First-principles data

At the GW (G0W0@r2SCAN) level, strontium acetylide-II (C2/c) shows a computed band gap of 4.61 eV.
At the HSE level, rhombohedral Cs3CeEr3Se8 (R-3m) (remark: 4f levels left out) shows a computed band gap of 1.92 eV.
According to r²SCAN, orthorhombic Dy2Ru3Ge5 (Ibam) (remark: 4f levels left out) has a computed band gap of 0.00 eV.
At the r²SCAN level, monoclinic NaLiZn2F8 (C2/m) shows a computed band gap of 0.79 eV.
According to HSE, tetragonal Cu2AuAlS4 (I-42m) has a computed band gap of 0.00 eV.
According to HSE, SrSc4Si5O17 (P21/m) has a computed band gap of 6.48 eV.
According to HSE, rhombohedral Ba3MgIrO6 (R-3c) has a computed band gap of 1.46 eV.
According to HSE, monoclinic Tl2HgF8 (C2/m) has a computed band gap of 2.67 eV.